| formula | symmetry | case | theory | remark | result |
|---|---|---|---|---|---|
| zinc blende GaAs | - | complex formed by an arsenic-site vacancy and silicon substituting for arsenic, charge +1, spin 1/2, about Cs symmetry, nucleus: Si with 4 Ga at 2.35 to 2.42 Å, part of the defect, 6.15 Å from the atom with the most spin | PBEsol on HSE06 geometries | this charge is never the stable one | N↑ − N↓ in the atom's Voronoi cell 0.003 electrons |
| monoclinic HfO2 | - | complex formed by lutetium substituting for hafnium and lanthanum substituting for hafnium, charge -1, spin 1/2, about C1 symmetry, nucleus: Lu with 7 O at 2.13 to 2.47 Å, part of the defect, 2.14 Å from the atom with the most spin | DD-PBE0 on HSE06 geometries | this charge is never the stable one | N↑ − N↓ in the atom's Voronoi cell -0.004 electrons |
| bare Rh(111) | - | N atom (in a molecule with no bond to the surface; bonded to 2 C and Si) of intact adsorbed SiH3(NiPr2), coverage 1.01 per nm² | PBEsol ΔSCF on r²SCAN+rVV10 geometries | its lab check passed, but had no case like this; at best metastable, as a reacted form is lower; the hole is probably overscreened in this small cell | binding energy of the N 1s photoemission line (zero at the Fermi level, calibrated using one measured line) 397.92 eV |
| Ta(CH3O)5(NH) adsorbed on N-terminated ε-TaN(10-11) | - | - | optB88-vdW//rev-vdW-DF2 | the same calculation in rev-vdW-DF2 missed its lab check | formation energy w.r.t. Ta(s) + CH4(g) + H2O(g) + NH3(g) + H2(g) -4.08 eV |
| dehydroxylated α-quartz SiO2(0001) with siloxane bridges | - | etch step (*O)3SiF + HF(g) + HF(g) → (*O)2SiF2 + *OH + HF(g) (HF breaking the Si-O back bond, with a second HF as the proton's relay; once the site has reacted with 1 HF), 1.44 nm² cell | r²SCAN+rVV10 | not checked against measurements | coadsorption energy E_coads of both reactant molecules (negative = bound) -0.78 eV; ΔE (separated reactants → separated products) 0.12 eV; reaction energy E_rxn (separated reactants to separated products, best of the sites sampled) -0.41 eV; ΔE (separated reactants → adsorbed products) -0.25 eV |
| 2H-MoS2 (P63/mmc) with Si on 2.08% of the S sites (7.7×10²⁰ cm⁻³) | - | bulk layered crystal, periodic array of neutral dopants, at the undoped r2SCAN+rVV10 lattice, no spin-orbit coupling | LAK on r²SCAN+rVV10 geometries | not checked against measurements | calculated Eg (undoped host) 1.080 eV; calculated gap between occupied and unoccupied bands of the doped supercell at the sampled k-points 0.353 eV |
| gas-phase ligand exchange Rh(C2H4)2(acac) + GeH4 → RhH(C2H4)2 + GeH3OC(CH3)(CHC(CH3)(O)) | - | acac: acetylacetonate | PBE0-D3(BJ)//ωB97X-D3(BJ) | not checked against measurements | ΔH_rxn at 298 K 147.8 kJ/mol |
| wurtzite GaN | P63mc | In on Ga's site next to a vacancy of Ga, charge -2, spin 1/2, about Cs symmetry, nucleus: N with 4 Ga at 1.94 to 1.97 Å, 2.96 Å from the atom with the most spin, mean of 2 alike | r²SCAN on HSE06 geometries | - | ¹⁴N quadrupole coupling constant e²qQ/h 0.16 MHz; N↑ − N↓ in the atom's Voronoi cell 0.041 electrons |
| interstitial O near the interfaces of the Hf0.5Zr0.5O2/SiO2 stack on Si(001) | - | 3.2 Å into the amorphous Hf0.5Zr0.5O2 from interface 3, the second interface of SiO2 with Hf0.5Zr0.5O2, bonded to 1 Hf + 2 Zr at charge -2 | DFT-HSE06 | one site in one model; shallow levels aren't counted | stable charge q for EV ≤ EF ≤ EC of Si -2 e |
| rutile GeO2 | P42/mnm | selenium substituting for oxygen | DD-RSH-CAM | - | luminescence band width at room temperature for capture of a hole by the defect with charge 0 0.65 eV |
| oxidation in aqueous solution of the Si-Si bond in SiHF-Si on an edge of a ten-silicon-atom cage capped with H, mimicking a (100) face, by H2O2 together with F⁻ ions | - | 3 further explicit waters, etchant at 1 mol/L, its parts already together, multistep oxidation | LC-ωPBE-D3(BJ)/SMD//B3LYP-D4 | this method missed its lab check | G(reactant complex) − G(separated reactants) at 25 °C 17.7 kJ/mol; free energy of intermediate 1 (adduct) at 25 °C with respect to the separated reactants 20.8 kJ/mol; ΔG(TS2, 2 H transfers) vs. separated reactants at 25 °C 27.6 kJ/mol; G(INT2, adduct) − G(separated reactants) at 25 °C 18.9 kJ/mol; Gibbs energy of the third transition state relative to the separated reactants (2 Si-O bonds form, Si-Si breaks and O-O breaks, 25 °C) 89.9 kJ/mol; ΔG(separated reactants → product complex) at 25 °C -491.1 kJ/mol |
| bare monoclinic ZrO2(001) slab | - | etch step CH3F(g) → CH3 (on 1 O) + F (on 2 Zr) (CH3F breaking its C-F bond), 1.07 nm² cell | r²SCAN+rVV10 | the surface is metastable, as it has a lower form | calculated thin-slab bandgap (before the etch step, surface states included) 3.98 eV; calculated E_gap (thin slab, incl. surface states, TS) 2.22 eV; calculated Eg of the thin slab with adsorbed products, surface states included 3.98 eV |
| tantalum atom replacing aluminum at the Σ3 [1-10](112) symmetric tilt grain boundary in IrAl of CsCl type | - | one solute atom per 0.88 nm² | RPBE | not checked against measurements | minimum segregation energy over all sites, relative to a substitutional site in bulk IrAl (negative if bound) -0.86 eV |
| non-crystalline Ga2O3 | - | Ga atom (bonded to 4 O; 3.82 Å from the defect) at an O vacancy (charge 0; the missing O was bonded to 3 Ga; nearest metals Ga at 1.7 Å, Ga at 1.7 Å, Ga at 2.1 Å, Ga at 3.1 Å and Ga at 3.2 Å) | DFT-r2SCAN | such values missed their lab check; a learned potential made the glass; the sign means little, as η is near 1 | C_Q(⁷¹Ga) 21.9 MHz; asymmetry parameter η of the electric field gradient tensor 0.97 |
| reaction (CH3)2NNH2* → N(CH3)2* + NH2* on Ir(111) precovered with 3.1 acac per nm² | - | 1.61 nm² cell, acac: acetylacetonate | rev-vdW-DF2 | this method missed its lab check on clean surfaces' barriers; the layer has a lower arrangement that the search missed; the layer rearranges into a higher form than its reference, and a lower one may exist; the search may have missed a lower arrangement of the layer; any barrier to entering the layer is left out | transition-state level on the energy profile, with the gas-phase reactant as zero -0.20 eV |
| gas-phase formation of SnH2 and HCl from SnHCl and H2 by protonolysis | - | - | ωB97X-D3(BJ) | - | molar activation entropy from infinitely separated reactants along the singlet reaction path at 1 bar and 298 K -111.8 J/(mol K); vibrational zero-point component of Δ‡H on the singlet PES referenced to the separated reactants 6.2 kJ/mol |
| ordered Ga0.5Al0.5Sb | P-4m2 | scandium substituting for gallium, an ordered alloy | r²SCAN+rVV10 with HSE06 band edges | - | only stable charge state 0.00 e |
| the gas-phase dissociation ScCl2(NHtBu)⁺ (rearranged) → ScCl2⁺ + NHtBu | - | - | ωB97M-V//ωB97X-D3(BJ) | not checked against measurements | 0 K dissociation energy 3.02 eV |
| gas-phase dissociation CoCp(CO)(NCMe)⁺ → CoCp(CO) + MeCN⁺ | - | NCMe: acetonitrile | ωB97M-V//ωB97X-D3(BJ) | not checked against measurements; the double hybrid and the other functionals disagree | 0 K dissociation energy 6.73 eV |
| H-terminated diamond(100)-(2×1), one H per dimer atom, after adsorption of 2.0 HCl per nm² | - | reaction HCl(g) → HCl(surface, split or whole), 1.01 nm² cell | RPBE//r²SCAN+rVV10 | r2SCAN+rVV10 missed its lab check on metals; a rebuilt layer, which a real surface needn't reach | coverage-averaged reaction energy, 0 → this coverage 0.88 eV; coverage-averaged reaction energy, 1.0 nm⁻² → this coverage -0.03 eV |
| the reaction NH3* → NH2* + H* on Mo(321) precovered with 14.4 NH per nm² | - | 1.11 nm² cell | harmonic transition-state theory on optB88-vdW//rev-vdW-DF2 | the same calculation in rev-vdW-DF2 missed its lab check on clean surfaces' barriers; the search may have missed a lower arrangement of the layer; any barrier to entering the layer is left out | log10 of the reactive sticking probability at 300 °C, assuming no blocking by the layer -1.2 |
| rhombohedral BaTiO3 | R3m | Er on Ti's site, with the pure elements as reservoirs | DFT-HSE06 | a hybrid suits this metal reservoir poorly; the guest's 4f shell is frozen; not checked against measurements | defect formation enthalpy with the Fermi energy at midgap 0.81 eV; defect charge state q (EF at midgap) -1 e; formation energy in the +1 charge state with the Fermi level at the valence band maximum 1.41 eV; formation energy in the -1 charge state with the Fermi level at the valence band maximum 2.89 eV |
| Si(100)-(2×1):H (one H per dimer atom) | - | reaction Si-H* + SiH3Me → Si-SiH2Me* + H2 (ligand exchange on a hydrogen-ended surface), 1.18 nm² cell | HSE06-D3(BJ)//r²SCAN+rVV10 with a CCSD(T) cluster correction | not checked against measurements; a lower path may exist | transition-state energy above the adsorbed reactants 2.77 eV; saddle-point energy relative to the reactant asymptote 2.46 eV; overall barrier height including desorption, max(Ej − Ei) over all states i and later states j 2.77 eV |
| non-crystalline In2O3 | - | O atom (bonded to 4 In; 3.65 Å from the defect) (the lower in shift of 2 such) at interstitial H (charge -1; as a hydroxyl; nearest metals In at 2.5 Å, In at 2.6 Å, In at 2.6 Å, In at 2.7 Å and In at 3.0 Å) | DFT-r2SCAN | not checked against measurements; a learned potential made the glass; it may ionize in a larger cell; metals trap two of the electrons, and in HSE06 such forms are almost never as stable as charge +1; includes a lasting rearrangement of the glass; without the cell's charged background, about 0.2 eV higher per unit of positive charge; with the core hole its sign may differ | initial-state ΔBE(O 1s) vs. the O mean in the defect-free film 0.16 eV; initial-state O 1s core-level shift (CLS) from the same atom's binding energy in the pristine structure 0.11 eV |